Relaxed structures from a DFT study of Ru on Si's site at the 90° Shockley partial in Si (Fd-3m)

They can include metastable forms and reference structures, such as a clean host or a free molecule. Learned potentials proposed many of the starting structures, and made any amorphous part.

The defect in the dipole's cell (RuSi575, charge -1, net moment 1 μB), relaxed in r2SCAN:
576
Lattice="18.8602 -18.9094 0.0129 21.0645 18.9094 -0.0214 0 0 15.3992" pbc="T T T"
Si 19.634 -16.151 0.028
Si 21.823 -15.353 0.025
Si 15.068 -12.995 0.024
Si 21.733 -12.996 0.016
Si 17.29 -12.201 0.022
Si 23.918 -12.171 0.011
Si 10.552 -9.867 0.022
Si 17.264 -9.835 0.015
Si 23.891 -9.832 0.004
Si 19.49 -9.05 0.011
Si 19.526 -6.688 0.01
Si 28.317 -5.985 -0.002
Si 8.257 -5.886 0.015
Si 15.072 -5.892 0.006
Si 21.755 -5.899 0.004
Si 28.331 -3.659 -0.001
Si 34.749 -3.578 0.025
Si 8.181 -3.512 0.003
Si 15.173 -3.526 0.003
Si 21.87 -3.539 0.005
Si 30.53 -2.92 0.012
Si 3.669 -2.76 0.027
Si 17.448 -2.751 0.002
Si 24.109 -2.751 -0.003
Si 17.754 -0.402 0.01
Si 36.573 -0.406 0.042
Si 1.068 0.395 0.047
Si 19.998 0.399 -0.005
Si 20.276 2.75 0.004
Si 33.998 2.725 0.042
Si 7.34 2.789 0.003
Si 13.749 2.896 0.014
Si 22.531 3.537 0.009
Si 36.213 3.548 0.013
Si 15.958 3.61 0.004
Si 29.395 5.768 0.047
Si 16.017 5.946 0.005
Si 22.629 5.897 0.005
Si 31.618 6.642 0.015
Si 18.228 6.717 0.001
Si 24.877 6.664 0.013
Si 24.897 9.034 0.007
Si 18.243 9.065 0.004
Si 13.843 9.833 0.011
Si 27.133 9.818 0.021
Si 20.453 9.853 0
Si 13.809 12.167 0.035
Si 20.411 12.209 0.001
Si 27.102 12.196 0.006
Si 15.989 12.984 0.003
Si 22.623 12.994 0.001
Si 22.523 15.353 0.002
Si 18.061 16.149 0.007
Si 3.337 -0.401 0.091
Si 7.626 0.426 0.076
Si 34.302 0.356 0.08
Si 29.418 3.347 0.122
Si 30.629 -0.608 0.328
Si 13.353 0.614 0.261
Si 11.138 0.616 1.255
Si 11.72 -3.424 1.807
Si 10.581 2.867 1.759
Si 18.422 -12.986 1.944
Si 25.023 -12.962 1.922
Si 13.906 -12.241 1.948
Si 20.63 -12.196 1.939
Si 13.901 -9.853 1.935
Si 20.602 -9.838 1.933
Si 27.185 -9.822 1.901
Si 16.138 -9.054 1.942
Si 29.401 -9.096 1.919
Si 9.433 -9.045 1.949
Si 22.811 -9.038 1.931
Si 29.389 -6.777 1.921
Si 16.173 -6.679 1.941
Si 22.848 -6.685 1.927
Si 9.434 -6.64 1.934
Si 18.42 -5.901 1.935
Si 25.066 -5.898 1.916
Si 11.687 -5.823 1.872
Si 18.529 -3.537 1.936
Si 25.183 -3.543 1.914
Si 27.405 -2.751 1.932
Si 33.65 -2.753 1.937
Si 14.059 -2.699 1.907
Si 20.782 -2.748 1.923
Si 32.988 -0.457 1.91
Si 21.078 -0.398 1.908
Si 28.1 -0.45 1.937
Si 23.361 0.379 1.855
Si 37.678 0.407 1.934
Si 23.655 2.73 1.914
Si 4.072 2.759 1.939
Si 16.975 2.76 1.932
Si 32.73 3.415 1.945
Si 19.203 3.549 1.929
Si 25.961 3.458 1.916
Si 6.225 3.605 1.907
Si 12.715 3.732 1.918
Si 26.011 5.841 1.921
Si 32.739 5.815 1.935
Si 19.302 5.906 1.926
Si 12.736 6.039 1.925
Si 14.949 6.749 1.929
Si 21.529 6.696 1.926
Si 8.341 6.765 1.859
Si 28.275 9.008 1.94
Si 14.947 9.079 1.936
Si 21.555 9.057 1.926
Si 23.783 9.84 1.927
Si 17.145 9.862 1.926
Si 17.098 12.208 1.926
Si 23.751 12.207 1.927
Si 19.294 12.998 1.924
Si 25.975 13.003 1.93
Si 19.187 15.349 1.921
Si 21.378 16.145 1.922
Si 21.055 18.504 1.936
Si 16.314 -16.139 1.955
Si 18.518 -15.344 1.953
Si 31.566 -5.972 1.98
Si 31.519 -3.638 2.001
Si 4.826 -3.538 1.955
Si 7.051 -2.708 1.96
Si 14.536 -0.371 2.007
Si 4.47 0.411 2.01
Si 16.756 0.405 1.956
Si 30.53 2.333 2.04
Si 28.274 6.602 1.964
Si 6.785 -0.341 2.111
Ru 30.536 -0.003 2.477
Si 11.236 -0.341 3.465
Si 26.667 0.317 3.693
Si 9.47 3.682 3.694
Si 26.096 -9.058 3.832
Si 26.107 -6.727 3.841
Si 12.794 -6.629 3.828
Si 28.322 -6.01 3.845
Si 21.754 -5.9 3.848
Si 28.354 -3.697 3.839
Si 21.869 -3.544 3.84
Si 24.1 -2.756 3.828
Si 10.657 -2.648 3.755
Si 24.399 -0.41 3.781
Si 36.572 -0.4 3.826
Si 34.276 0.377 3.752
Si 20.288 2.75 3.848
Si 33.994 2.737 3.841
Si 13.69 2.784 3.824
Si 22.544 3.533 3.834
Si 22.64 5.899 3.842
Si 9.452 6.007 3.761
Si 18.21 6.695 3.848
Si 24.891 6.669 3.838
Si 11.645 6.775 3.846
Si 18.232 9.048 3.845
Si 24.915 9.048 3.844
Si 11.637 9.095 3.849
Si 20.443 9.842 3.849
Si 20.403 12.199 3.847
Si 27.145 12.244 3.849
Si 15.996 12.997 3.848
Si 22.612 12.985 3.848
Si 22.506 15.342 3.845
Si 18.078 16.158 3.84
Si 19.643 -16.144 3.878
Si 21.83 -15.342 3.875
Si 15.072 -13 3.868
Si 21.736 -12.99 3.865
Si 17.293 -12.206 3.868
Si 23.928 -12.191 3.856
Si 10.55 -9.873 3.87
Si 17.268 -9.841 3.862
Si 23.896 -9.846 3.852
Si 19.492 -9.055 3.858
Si 12.778 -9.029 3.851
Si 19.529 -6.694 3.853
Si 15.056 -5.866 3.864
Si 8.32 -5.806 3.867
Si 34.765 -3.562 3.85
Si 15.132 -3.489 3.868
Si 8.306 -3.39 3.858
Si 3.644 -2.768 3.869
Si 17.427 -2.739 3.861
Si 30.452 -2.71 3.904
Si 3.32 -0.407 3.878
Si 17.737 -0.39 3.914
Si 1.084 0.404 3.858
Si 13.435 0.427 3.899
Si 20.012 0.398 3.86
Si 27.056 2.655 3.863
Si 7.296 2.891 3.858
Si 29.407 3.312 3.906
Si 36.216 3.544 3.855
Si 15.907 3.558 3.852
Si 29.389 5.75 3.895
Si 15.995 5.912 3.851
Si 31.613 6.634 3.859
Si 13.846 9.846 3.861
Si 27.156 9.848 3.854
Si 13.817 12.177 3.876
Si 7.7 0.601 4.127
Si 29.788 -0.465 4.66
Si 9.905 0.606 5.126
Si 27.624 -0.618 5.597
Si 10.448 2.85 5.627
Si 11.709 -3.433 5.741
Si 23.352 0.395 5.726
Si 37.698 0.403 5.744
Si 8.359 6.751 5.71
Si 16.303 -16.147 5.803
Si 18.509 -15.354 5.805
Si 18.415 -12.995 5.796
Si 25.025 -12.944 5.795
Si 13.942 -12.202 5.792
Si 20.623 -12.207 5.791
Si 20.588 -9.851 5.786
Si 13.917 -9.827 5.776
Si 27.198 -9.824 5.752
Si 22.795 -9.061 5.776
Si 29.403 -9.056 5.783
Si 9.429 -9.05 5.792
Si 16.152 -9.043 5.784
Si 16.184 -6.676 5.778
Si 22.816 -6.716 5.776
Si 29.4 -6.732 5.786
Si 9.431 -6.648 5.79
Si 18.43 -5.9 5.777
Si 25.025 -5.947 5.766
Si 31.583 -5.928 5.799
Si 11.679 -5.831 5.766
Si 4.81 -3.555 5.784
Si 25.088 -3.615 5.767
Si 31.55 -3.583 5.8
Si 18.542 -3.541 5.772
Si 27.295 -2.91 5.754
Si 33.702 -2.766 5.786
Si 7.02 -2.71 5.774
Si 14.02 -2.693 5.816
Si 20.795 -2.747 5.765
Si 21.1 -0.398 5.767
Si 33.416 -0.405 5.761
Si 4.309 0.406 5.83
Si 16.601 0.41 5.839
Si 23.628 2.746 5.766
Si 4.077 2.772 5.788
Si 16.964 2.753 5.777
Si 19.2 3.541 5.769
Si 25.908 3.502 5.752
Si 32.861 3.514 5.801
Si 6.235 3.629 5.802
Si 12.662 3.584 5.751
Si 12.706 5.929 5.755
Si 19.301 5.902 5.77
Si 25.99 5.872 5.769
Si 32.785 5.885 5.785
Si 28.251 6.631 5.784
Si 14.916 6.706 5.773
Si 21.531 6.686 5.767
Si 14.931 9.05 5.778
Si 21.555 9.048 5.77
Si 28.265 9.025 5.78
Si 17.138 9.834 5.767
Si 23.783 9.828 5.77
Si 17.103 12.18 5.758
Si 23.746 12.195 5.769
Si 19.294 12.993 5.771
Si 25.968 12.989 5.771
Si 19.194 15.35 5.764
Si 21.387 16.147 5.771
Si 21.098 18.512 5.767
Si 6.52 -0.375 5.887
Si 14.275 -0.332 5.943
Si 30.641 2.674 5.893
Si 31.239 0.378 6.248
Si 9.809 -0.374 7.314
Si 10.404 -2.682 7.599
Si 24.419 -0.406 7.643
Si 26.71 0.342 7.565
Si 9.465 3.674 7.586
Si 9.444 5.997 7.636
Si 19.641 -16.149 7.73
Si 21.828 -15.348 7.726
Si 15.072 -12.993 7.723
Si 21.739 -12.991 7.716
Si 17.293 -12.2 7.722
Si 23.924 -12.162 7.711
Si 10.548 -9.864 7.722
Si 17.263 -9.834 7.715
Si 23.9 -9.82 7.704
Si 19.488 -9.05 7.71
Si 12.785 -9.05 7.702
Si 26.107 -9.039 7.678
Si 12.815 -6.664 7.677
Si 19.519 -6.689 7.708
Si 26.128 -6.699 7.689
Si 8.255 -5.885 7.713
Si 15.072 -5.892 7.704
Si 21.746 -5.901 7.701
Si 28.34 -5.93 7.708
Si 28.387 -3.586 7.713
Si 34.797 -3.623 7.684
Si 8.179 -3.511 7.702
Si 15.173 -3.526 7.701
Si 21.852 -3.541 7.7
Si 3.669 -2.762 7.725
Si 17.449 -2.751 7.697
Si 24.084 -2.754 7.688
Si 17.759 -0.402 7.703
Si 36.712 -0.404 7.695
Si 20.004 0.399 7.678
Si 34.5 0.374 7.664
Si 27.023 2.696 7.668
Si 34.016 2.713 7.73
Si 7.339 2.789 7.703
Si 20.275 2.751 7.697
Si 13.752 2.894 7.711
Si 29.336 3.434 7.739
Si 22.528 3.538 7.692
Si 15.962 3.608 7.699
Si 36.225 3.552 7.72
Si 29.361 5.828 7.72
Si 16.02 5.945 7.696
Si 22.627 5.898 7.697
Si 31.609 6.644 7.706
Si 11.649 6.74 7.674
Si 18.231 6.717 7.696
Si 24.875 6.666 7.697
Si 24.895 9.035 7.7
Si 11.644 9.063 7.676
Si 18.244 9.066 7.696
Si 13.842 9.848 7.697
Si 20.456 9.849 7.696
Si 27.132 9.817 7.707
Si 13.811 12.188 7.71
Si 20.413 12.206 7.696
Si 27.1 12.196 7.701
Si 16.012 12.952 7.684
Si 22.625 12.991 7.698
Si 22.523 15.351 7.697
Si 18.095 16.14 7.695
Si 30.596 -2.83 7.806
Si 3.342 -0.401 7.793
Si 1.078 0.397 7.752
Si 7.622 0.425 7.778
Si 13.358 0.612 7.96
Si 31.15 -0.608 8.401
Si 11.142 0.614 8.952
Si 33.33 -0.603 9.433
Si 11.721 -3.422 9.507
Si 10.584 2.866 9.457
Si 18.422 -12.988 9.644
Si 25.023 -12.964 9.622
Si 13.895 -12.254 9.645
Si 20.629 -12.199 9.639
Si 13.892 -9.861 9.634
Si 20.597 -9.842 9.632
Si 27.185 -9.826 9.598
Si 16.132 -9.061 9.641
Si 29.403 -9.103 9.613
Si 9.43 -9.039 9.647
Si 22.804 -9.044 9.63
Si 29.397 -6.786 9.613
Si 16.167 -6.684 9.641
Si 22.831 -6.694 9.625
Si 9.434 -6.635 9.633
Si 18.413 -5.905 9.634
Si 25.046 -5.913 9.614
Si 11.687 -5.821 9.571
Si 25.133 -3.561 9.614
Si 18.519 -3.54 9.636
Si 33.744 -2.897 9.633
Si 27.347 -2.792 9.635
Si 14.063 -2.697 9.607
Si 20.769 -2.75 9.623
Si 21.044 -0.397 9.615
Si 27.578 -0.432 9.575
Si 23.306 0.393 9.571
Si 37.696 0.404 9.648
Si 23.624 2.741 9.617
Si 4.072 2.757 9.641
Si 16.98 2.76 9.631
Si 32.73 3.385 9.643
Si 19.209 3.549 9.629
Si 25.917 3.491 9.617
Si 6.225 3.603 9.608
Si 12.718 3.729 9.615
Si 32.719 5.802 9.63
Si 19.303 5.907 9.626
Si 25.991 5.867 9.623
Si 12.739 6.036 9.62
Si 14.952 6.745 9.619
Si 21.532 6.693 9.627
Si 8.341 6.762 9.557
Si 28.265 9.031 9.638
Si 14.951 9.074 9.618
Si 21.555 9.055 9.627
Si 23.784 9.836 9.628
Si 17.151 9.854 9.623
Si 17.109 12.196 9.623
Si 23.749 12.204 9.628
Si 19.302 12.991 9.623
Si 25.975 12.998 9.631
Si 19.199 15.342 9.621
Si 21.386 16.142 9.624
Si 21.068 18.502 9.646
Si 16.322 -16.143 9.657
Si 18.522 -15.345 9.655
Si 31.59 -6.021 9.688
Si 31.573 -3.701 9.722
Si 4.823 -3.542 9.656
Si 7.048 -2.709 9.661
Si 14.545 -0.37 9.707
Si 4.461 0.408 9.718
Si 16.768 0.404 9.657
Si 30.376 2.654 9.724
Si 28.25 6.635 9.656
Si 6.779 -0.343 9.815
Si 29.763 0.353 9.969
Si 11.239 -0.341 11.163
Si 34.241 0.336 11.449
Si 9.47 3.677 11.392
Si 26.085 -9.079 11.53
Si 26.085 -6.752 11.536
Si 12.793 -6.628 11.527
Si 28.299 -6.056 11.532
Si 21.743 -5.905 11.549
Si 28.316 -3.751 11.534
Si 21.847 -3.549 11.544
Si 24.071 -2.76 11.535
Si 10.658 -2.647 11.455
Si 24.3 -0.404 11.524
Si 36.549 -0.414 11.523
Si 26.516 0.365 11.487
Si 33.981 2.707 11.546
Si 13.693 2.785 11.523
Si 36.205 3.532 11.549
Si 15.996 5.914 11.548
Si 9.451 6.001 11.458
Si 11.644 6.765 11.542
Si 11.639 9.083 11.543
Si 18.094 16.148 11.547
Si 19.639 -16.15 11.582
Si 21.826 -15.348 11.577
Si 15.062 -13.01 11.566
Si 21.73 -12.997 11.565
Si 17.286 -12.214 11.566
Si 23.923 -12.2 11.556
Si 10.547 -9.868 11.568
Si 23.886 -9.858 11.55
Si 17.261 -9.848 11.561
Si 19.486 -9.06 11.557
Si 12.776 -9.028 11.551
Si 19.52 -6.7 11.553
Si 15.056 -5.866 11.565
Si 8.319 -5.805 11.568
Si 34.804 -3.608 11.587
Si 15.132 -3.489 11.569
Si 8.306 -3.389 11.558
Si 30.453 -2.894 11.64
Si 3.642 -2.771 11.574
Si 17.428 -2.738 11.566
Si 3.308 -0.411 11.591
Si 17.74 -0.388 11.626
Si 1.064 0.396 11.583
Si 13.439 0.427 11.598
Si 20.017 0.398 11.585
Si 26.989 2.696 11.576
Si 20.287 2.751 11.556
Si 7.296 2.888 11.558
Si 22.542 3.535 11.554
Si 15.91 3.56 11.55
Si 29.354 5.83 11.611
Si 22.638 5.9 11.552
Si 31.609 6.637 11.562
Si 18.212 6.696 11.551
Si 24.888 6.672 11.556
Si 18.231 9.05 11.551
Si 24.913 9.05 11.552
Si 13.858 9.804 11.556
Si 20.443 9.841 11.553
Si 27.154 9.847 11.565
Si 13.841 12.122 11.574
Si 20.401 12.198 11.554
Si 27.144 12.243 11.554
Si 16.012 12.959 11.561
Si 22.611 12.983 11.553
Si 22.502 15.341 11.553
Si 29.317 3.44 11.664
Si 7.701 0.597 11.828
Si 29.861 -0.652 12.108
Si 9.908 0.605 12.825
Si 27.707 -0.631 13.225
Si 10.448 2.849 13.327
Si 27.19 -9.839 13.449
Si 11.71 -3.433 13.44
Si 27.288 -2.916 13.44
Si 8.355 6.739 13.408
Si 16.287 -16.155 13.504
Si 18.498 -15.362 13.502
Si 18.407 -13.001 13.496
Si 25.02 -12.951 13.494
Si 13.939 -12.205 13.491
Si 20.617 -12.212 13.49
Si 20.584 -9.856 13.485
Si 13.916 -9.828 13.475
Si 22.791 -9.065 13.475
Si 29.397 -9.082 13.477
Si 9.43 -9.05 13.496
Si 16.151 -9.045 13.484
Si 29.388 -6.764 13.476
Si 16.184 -6.677 13.479
Si 22.812 -6.718 13.474
Si 9.432 -6.648 13.49
Si 25.021 -5.951 13.461
Si 31.595 -6.032 13.499
Si 18.43 -5.901 13.48
Si 11.68 -5.83 13.466
Si 31.565 -3.719 13.498
Si 4.811 -3.556 13.487
Si 25.08 -3.615 13.461
Si 18.542 -3.542 13.478
Si 33.675 -2.792 13.485
Si 7.021 -2.711 13.475
Si 14.02 -2.692 13.517
Si 20.795 -2.747 13.478
Si 21.107 -0.399 13.502
Si 33.367 -0.433 13.484
Si 4.31 0.403 13.532
Si 16.598 0.413 13.544
Si 23.365 0.391 13.504
Si 37.613 0.386 13.482
Si 23.63 2.744 13.488
Si 4.076 2.768 13.488
Si 16.962 2.756 13.481
Si 19.199 3.543 13.476
Si 25.912 3.499 13.507
Si 32.853 3.511 13.498
Si 6.234 3.624 13.501
Si 12.662 3.584 13.45
Si 12.705 5.929 13.456
Si 19.299 5.903 13.475
Si 25.992 5.87 13.491
Si 32.782 5.884 13.484
Si 28.251 6.633 13.535
Si 14.918 6.699 13.477
Si 21.53 6.687 13.476
Si 14.934 9.039 13.488
Si 21.554 9.049 13.475
Si 28.265 9.027 13.499
Si 17.136 9.834 13.48
Si 23.782 9.829 13.477
Si 17.099 12.181 13.488
Si 23.745 12.195 13.474
Si 19.29 12.996 13.479
Si 25.968 12.988 13.476
Si 19.188 15.355 13.485
Si 21.38 16.147 13.482
Si 21.045 18.507 13.487
Si 6.521 -0.377 13.588
Si 14.273 -0.331 13.645
Si 30.618 2.705 13.562
Si 31.156 0.388 13.686
Si 9.812 -0.374 15.012
Si 10.405 -2.682 15.298
Si 26.951 0.27 15.347
Si 9.465 3.674 15.286
Si 9.442 5.996 15.337
Si 26.096 -9.058 15.376
Si 12.787 -9.05 15.403
Si 12.816 -6.665 15.377
Si 26.107 -6.725 15.386
Si 24.56 -0.422 15.368
Si 27.098 2.648 15.381
Si 11.646 6.74 15.376
Si 11.64 9.063 15.381
